Q: What does vdW-DF3-opt1 give for rhombohedral Hf2CSn in R3m?
A: The electronic DOS in a window of about ±0.2 eV centered on the Fermi energy is 0.364 states/eV per atom and the average electron speed at the Fermi level is 6.031 10⁵ m/s.

Task: estimate the r²SCAN result for B2 VRu in Pm-3m.
Answer: electronic DOS in a window of about ±0.2 eV centered on the Fermi energy 1.558 states/eV per atom and average electron speed at the Fermi level 3.195 10⁵ m/s

Q: What does HISS give for rhombohedral La5C in R-3m?
A: The electronic DOS in a window of about ±0.2 eV centered on the Fermi energy is 0.762 states/eV per atom.

Q: What does SCAN give for ZnNi2Si2 in I4/mmm?
A: The electronic DOS in a window of about ±0.2 eV centered on the Fermi energy is 0.462 states/eV per atom.